{"compound": "WMn₂GaB₄", "space_group": "Pmmm", "method": "PET-OMat-S (machine-learned potential)", "Voigt–Reuss–Hill shear modulus [GPa]": 107.4, "VRH Young's modulus [GPa]": 275.9, "Poisson's ratio (Voigt–Reuss–Hill average)": 0.285, "longitudinal acoustic velocity (polycrystalline average) [km/s]": 6.283, "vt (polycrystal) [km/s]": 3.447, "θD from the mean sound velocity [K]": 543.2}